Computed values

Within rVV10, a V_Al^0 center (site 1 of 3) in ordered In0.5Al1.5O3 (space group #146) (40-atom supercell, referenced to the pure elements) (remark: doubtful: it includes the strain energy of another functional's geometry) is found to have a formation energy E_f of 11.3 eV.

Within r2SCAN, the HfNbCN (11-20) surface (space group #160) (9.6 Å thick layer) (remark: doubtful: it includes the strain energy of another functional's geometry) is found to have a specific surface energy of 3.0 J m⁻².